Simulation summary

Crystal	Symmetry	Case	Functional	Volume [Å³ per atom]
TiSn2S3Se3	P3m1	-2.25% biaxial strain in the (0001) plane	PBE+D3(BJ)	22